r2SCAN run on La5Pd5Zn2 (space group C2/m), neutral Zn vacancy, 36-atom cell finished: avg. 1NN radial relaxation around the defect (+ outward, − inward) = -0.043 angstrom, maximum atomic displacement in the host lattice = 0.153 angstrom
PBEsol run on Co3Ag3Cu (space group R3m), (11-20)-oriented surface, 4.0 Å slab finished: DOS near EF (about ±0.2 eV) = 0.739 states/eV per atom, maximum atom-resolved spin moment = 1.922 μB
vdW-DF-C09 run on TiCuAl (space group P-6m2) finished: DOS near EF (about ±0.2 eV) = 0.793 states/eV per atom, mean carrier speed at the Fermi energy = 2.972 10⁵ m/s
r2SCAN+D3(BJ) run on NbMoSe4 (space group R3m), neutral Nb-on-Mo antisite defect (Nb_Mo), 24-atom simulation cell, with respect to the elemental phases finished: defect formation enthalpy ΔHf = -0.74 eV
PBEsol run on Ba3LaAg4 (space group P4/mmm), (110)-oriented surface, 13.9 Å slab finished: electron work function = 2.51 eV
r2SCAN+D3(BJ) run on Ta4CN (space group C2/m), (010)-oriented surface, 4.6 Å slab finished: computed E_gap = 0.00 eV
PBEsol run on Rh3Cu (space group R-3m) finished: formation energy = 0.04 eV atom⁻¹
r2SCAN run on Mg2Zn2SeTe3 (space group Pm), As substitutional on Se (As_Se), 1/4 substitution finished: substitution energy E_sub = 2.09 eV
MS0 run on BaPtAuBiSb (space group P2_1/m) finished: DOS near EF (about ±0.4 eV) = 0.336 states/eV per atom
r2SCAN run on SnGe5 (space group Cm) finished: cell parameter a = 15.33 angstrom, unit-cell parameter b = 4.102 angstrom, lattice constant c = 9.820 angstrom
r2SCAN+rVV10 run on NiCuS4, P substitutional on S (P_S) (site 2 of 2) in a sheet, 1/24 substitution finished: DOS near EF (about ±0.4 eV) = 0.350 states/eV per atom
WC run on Pt2Au (space group P-3m1), (0001)-oriented surface, 7.0 Å slab (remark: doubtful: it includes the strain energy of another functional's geometry) finished: surface energy = 1.69 J m-2
r2SCAN run on SrAgGe3 (space group I4mm), neutral Ag-site vacancy (V_Ag), 25-atom supercell finished: DOS near EF (about ±0.4 eV) = 0.302 states/eV per atom
HISS run on PtAg2 (space group P2/m), (100)-oriented surface, 20.8 Å slab finished: DOS near EF (about ±0.2 eV) = 0.287 states/eV per atom
r2SCAN run on Ca2AuGa (space group P4/mmm), (110)-oriented surface, 5.0 Å slab finished: surface energy = 0.67 J m-2
PBEsol run on ThCr2Si2-type LaCo2Si2 (space group I4/mmm) finished: DOS near EF (about ±0.4 eV) = 0.787 states/eV per atom
HSE06 run on Ti2Pt3 (space group Cmcm), (001) surface, 4.6 Å film finished: computed E_gap = 0.00 eV
HISS run on TlFeBr3 (space group Pnma), (010)-oriented surface, 5.7 Å slab finished: ionization potential = 6.89 eV
PBEsol run on TaNb2N3 (space group Imm2) finished: DOS near EF (about ±0.4 eV) = 0.136 states/eV per atom
r2SCAN run on RhCu6Ag2 (space group Imm2) finished: average distance d_avg from Ag to the 12 nearest atoms = 2.673 angstrom
PBEsol run on SnGeSi4N8 (space group Pm) finished: me* = 0.44 m_0
r2SCAN run on CaLa3Pd12 (space group P4/mmm), neutral interstitial B atom (B_i), 32-atom simulation cell, with respect to the elemental phases finished: defect formation enthalpy ΔHf = -1.14 eV
PBEsol run on Cr2CoNi5 (space group I4/mmm) (remark: doubtful) finished: magnetization M = 0.41 μB per atom
LDA run on Ca2ZnGa7 (space group P-4m2), neutral Zn-on-Ga antisite defect (Zn_Ga) (site 1 of 5), 30-atom supercell finished: DOS near EF (about ±0.4 eV) = 0.266 states/eV per atom